Na2TiO3 [C2/c] | r2SCAN+rVV10 | cohesive energy of the solid: 5.29 eV atom⁻¹